| compound | symmetry | system | method | result |
|---|---|---|---|---|
| Re3Se3SBr | P-1 | - | r²SCAN+rVV10 | ρ_calc 8.12 g/cm^3; crystal binding energy relative to isolated atoms 5.10 eV/atom |
| NaMnTiF6 | No. 149 | - | r²SCAN | magnetic moment 0.00 μ_B/atom |
| Ho3Os | No. 62 | - | r²SCAN | ρ_calc 11.00 g/cm^3; electronic DOS g(E_F) 0.59 per eV per atom |
| Co2PdF6 | No. 136 | - | r²SCAN+U | maximum altermagnetic spin splitting 0.23 eV; average altermagnetic spin splitting 0.046 eV; energy by which the lowest altermagnetic ordering is favored over its best non-AM competitor 5.6 meV per magnetic atom |
| Mn2CrRuO6 | No. 146 | - | r²SCAN+U | atomic volume 10.7 Å3/atom |
| sanguite (KCuCl3) | P21/c | - | HSE | calculated VBM–CBM gap 2.96 eV |
| CaFe2Co2B4 | P-4 | no spin | r²SCAN | modulus of elasticity in shear 140 GPa; E 347 GPa |
| Y2MgNi2 | No. 127 | - | GGA-PBE | ρ_calc 5.20 g/cm^3; energy relative to competing phases -5 meV/atom; crystal binding energy relative to isolated atoms 4.26 eV/atom; electronic DOS g(E_F) 0.80 per eV per atom |